Computed values

According to PW91, a sheet of WSSe has a calculated minimum direct energy gap of 1.704 eV.